Calculated properties

Formula, System, Method, Remark, Result
P21/c monoclinic phase of Hf0.5Zr0.5O2 with Sc dopants at 6.25% of cation sites and charge-neutralizing O vacancies at 1.56% of sites, "polar-phase (001) in-plane lattice, ε∥ = +1%, this phase in its lowest-energy epitaxial orientation, single quasirandom Hf15Zr15Sc2O63 supercell", DFT-PBEsol, not checked against measurements, calculated energy gap (counting any defect levels) 3.54 eV
polar orthorhombic (Pca21) ZrO2 with Mg on 3.12% of the cation sites and compensating vacancies on 1.56% of the O sites, "(111) film at +1% biaxial strain, one quasi-random Zr31MgO63 cell, lowest unconstrained path found for polarization reversal in 32 formula units", HSE06 on r²SCAN+rVV10 geometries, -, calculated energy gap (at the transition state) 5.49 eV
wurtzite GaN with In on 16.7% of the cation sites, "(0001) film at -3% biaxial strain, one quasi-random Ga40In8N48 cell", HSE06 on r²SCAN+rVV10 geometries, this method missed its lab check, calculated energy gap (counting any defect levels) 2.68 eV
"antipolar orthorhombic (Pbca) ZrO2 with Al on 6.25% of the cation sites, Ce on 3.12% of the cation sites and compensating vacancies on 1.56% of the O sites", "stress-free, one quasi-random Zr29Al2CeO63 cell", HSE06 on r²SCAN+rVV10 geometries, not checked against measurements, calculated energy gap (counting any defect levels) 3.80 eV
rutile TiO2/SnO2 (100) superlattice, "P2 phase, 1/3 stacking of cation planes, no applied stress", DD-PBE0 on r²SCAN+rVV10 geometries, not checked against measurements, calculated energy gap 3.74 eV
polar orthorhombic ZrO2 (space group Pca2_1) with 3.12% of the cations replaced by Gd and 3.12% by Ta, "σ = 0, single SQS configuration, Zr30GdTaO64", DFT (LDA), not checked against measurements; 4f levels left out, calculated energy gap (counting any defect levels) 3.63 eV
"HfO2 doped with 12.5% Mo (cation-site basis) in the polar orthorhombic Pca2_1 phase, with 6.25% cation vacancies (cation-site basis) as charge compensation", "fully relaxed, one Hf26Mo4O64 SQS, uniform shift-across (SA) switching path through Pbcm, O passing through the cation planes", HSE06 on r²SCAN+rVV10 geometries, -, calculated energy gap (at the transition state) 3.17 eV
ferroelectric orthorhombic (Pca2_1) ZrO2 with 4.69% uncompensated oxygen vacancies (per O site), "no applied stress or strain, modeled with a Zr32O61 cell", HSE06 on r²SCAN+rVV10 geometries, not checked against measurements, calculated energy gap (counting any defect levels) 2.18 eV
wurtzite AlN with Sc on 50% of the cation sites, "(0001) film at -1% biaxial strain, one quasi-random Al24Sc24N48 cell, lowest unconstrained path found for polarization reversal in 48 formula units", HSE06 on r²SCAN+rVV10 geometries, -, calculated energy gap (at the transition state) 3.32 eV
polar orthorhombic (Pca21) ZrO2 with Sr on 3.12% of the cation sites and compensating vacancies on 1.56% of the O sites, "ε = -2% (biaxial), (111) film, Zr31SrO63 SQS supercell, uniform P reversal, oxygen moving across the cation planes via a Pbcm structure", HSE06 on r²SCAN+rVV10 geometries, -, calculated energy gap (at the transition state) 4.88 eV
ZrO2 in the tetragonal P42/nmc phase with 9.38% silicon substitution on the cation sublattice, "σ = 0, single SQS configuration, Zr29Si3O64", DFT-HSE06, "not checked against measurements; the tetragonal cell is distorted, and is tetragonal only on average", calculated energy gap (counting any defect levels) 5.75 eV
polar orthorhombic Hf0.5Zr0.5O2 (space group Pca2_1) with 12.5% of the cations replaced by Sc and 12.5% by Ta, "σ = 0, single SQS configuration, Hf12Zr12Sc4Ta4O64", HSE06 on r²SCAN+rVV10 geometries, not checked against measurements, calculated energy gap (counting any defect levels) 5.21 eV
ZrO2 in the polar orthorhombic Pca2_1 phase, "film orientation (001), biaxial strain ε = +2%", DFT (LDA), not checked against measurements, calculated energy gap 3.87 eV
"(Y, P)-codoped t-HfO2 (P42/nmc) with dopants on 9.38% and 9.38% of cation sites, respectively", "σ = 0, single SQS configuration, Hf26Y3P3O64", DFT-HSE06, "not checked against measurements; the tetragonal cell is distorted, and is tetragonal only on average", calculated energy gap (counting any defect levels) 6.00 eV
tetragonal (P42/nmc) Hf0.5Zr0.5O2:Ba with Ba at a cation-site fraction of 3.12% and compensating V_O at an O-site fraction of 1.56%, "polar-phase (001) in-plane lattice, ε∥ = 0%, this phase in its lowest-energy epitaxial orientation, single quasirandom Zr16Hf15BaO63 supercell", HSE06 on r²SCAN+rVV10 geometries, "not checked against measurements; the tetragonal cell is distorted, and is tetragonal only on average", calculated energy gap (counting any defect levels) 5.58 eV
"Hf0.5Zr0.5O2:(Gd,F) in the polar Pca2₁ phase, 6.25% cation-site Gd and 3.12% anion-site F", "σ = 0, single SQS configuration, Hf15Zr15Gd2O62F2", DFT-HSE06, not checked against measurements; 4f levels left out, calculated energy gap (counting any defect levels) 5.73 eV
"wurtzite AlN alloyed with Mg and Hf at 4.17% and 4.17% of the cation sites, respectively", "stress-free, single Al44Mg2Hf2N48 special quasirandom structure, lowest-barrier path found without constraints for polarization reversal in 48 formula units", HSE06 on r²SCAN+rVV10 geometries, -, calculated energy gap (at the transition state) 4.75 eV
"HfO2, tetragonal, S.G. P42/nmc", "in-plane cell vectors of the polar phase's (011) plane scaled by +2% biaxial strain, own orientation of lowest energy", r²SCAN+rVV10, "not checked against measurements; the tetragonal cell is distorted, and is tetragonal only on average", calculated energy gap 4.79 eV
rock salt Al0.83Sc0.17N with La on 2.08% of the cation sites, "stress-free, one quasi-random Al39Sc8LaN48 cell", HSE06 on r²SCAN+rVV10 geometries, this method missed its lab check, calculated energy gap (counting any defect levels) 2.72 eV
monoclinic (P21/c) HfO2 with N on 3.12% of the anion sites and compensating vacancies on 1.56% of the O sites, "clamped to the polar phase's (111) plane at +2% biaxial strain, in its own lowest orientation, Hf32O61N2 cell", DFT-PBEsol, not checked against measurements, calculated energy gap (counting any defect levels) 3.38 eV
"wurtzite AlN with Y on 8.33% of the cation sites, with the dopants filling whole columns along c", "stress-free, Al44Y4N48 cell", DFT-r2SCAN, the same calculation in HSE06 missed its lab check, calculated energy gap (counting any defect levels) 4.50 eV
polar orthorhombic HfO2 with Ce substituting for 6.25% of the cations, "polar-phase (111) in-plane lattice, ε∥ = +2%, this phase in its lowest-energy epitaxial orientation, single quasirandom Hf30Ce2O64 supercell", HSE06 on r²SCAN+rVV10 geometries, not checked against measurements, calculated energy gap (counting any defect levels) 3.92 eV
polar orthorhombic HfO2 (space group Pca2_1) with 3.12% of the cations replaced by Sc and 3.12% by Nb, "zero external stress, single Hf30ScNbO64 SQS cell, concerted ferroelectric switching via tetragonal geometry", HSE06 on r²SCAN+rVV10 geometries, -, calculated energy gap (at the transition state) 4.92 eV
tetragonal (P42/nmc) ZrO2:Y with Y at a cation-site fraction of 6.25% and compensating V_O at an O-site fraction of 1.56%, "polar-phase (111) in-plane lattice, ε∥ = 0%, this phase in its lowest-energy epitaxial orientation, single quasirandom Zr30Y2O63 supercell", HSE06 on r²SCAN+rVV10 geometries, not checked against measurements, calculated energy gap (counting any defect levels) 5.67 eV
wurtzite AlN with Zn on 6.25% of the cation sites and compensating vacancies on 2.08% of the N sites, "stress-free, one quasi-random Al45Zn3N47 cell", HSE06 on r²SCAN+rVV10 geometries, this method missed its lab check, calculated energy gap (counting any defect levels) 2.52 eV
polar AbA BcB configuration of parallel bilayer MoSe2, "0.5 GPa pressure applied perpendicular to the layers, first letter is the lowest site, anion sites in capitals", optB86b-vdW, not checked against measurements, calculated energy gap 1.15 eV
zinc blende AlN co-doped with 4.17% Mg and 2.08% Ta on the cation sites, "σ = 0, single SQS configuration, Al45Mg2TaN48", r²SCAN+rVV10, the same calculation in HSE06 missed its lab check, calculated energy gap (counting any defect levels) 2.57 eV
wurtzite GaN with Zn on 2.08% of the cation sites and O on 2.08% of the anion sites, "stress-free, one quasi-random Ga47ZnN47O cell", r²SCAN+rVV10, the same calculation in HSE06 missed its lab check, calculated energy gap (counting any defect levels) 2.27 eV
vanadium- and nitrogen-doped TiO2 anatase (2 V in place of titanium and 2 N in place of oxygen in 8 formula units), "most favorable arrangement found, P21 symmetry, no external stress", HSE06 on r²SCAN+rVV10 geometries, not checked against measurements, calculated energy gap 2.47 eV
yttrium- and fluorine-doped tetragonal ZrO2 (space group P42/nmc) with Y on 3.12% of the cation sites and F on 1.56% of the anion sites, "σ = 0, single SQS configuration, Zr31YO63F", HSE06 on r²SCAN+rVV10 geometries, not checked against measurements, calculated energy gap (counting any defect levels) 5.69 eV
"Pca2_1 Hf0.5Zr0.5O2:(La,Y) with 6.25% La and 6.25% Y on the cation sublattice and 3.12% charge-compensating V_O on the O sublattice", "fully relaxed, one Hf14Zr14La2Y2O62 SQS, uniform shift-across (SA) switching path through Pbcm, O passing through the cation planes", HSE06 on r²SCAN+rVV10 geometries, -, calculated energy gap (at the transition state) 4.85 eV
t-ZrO2 (P42/nmc) with 3.12% N on the anion sites and 1.56% compensating O vacancies (per O site), "sharing the in-plane lattice of the polar phase's (111) film at -2% biaxial strain, in the orientation where its own energy is lowest, Zr32O61N2 computational cell", DFT (LDA), not checked against measurements, calculated energy gap (counting any defect levels) 3.38 eV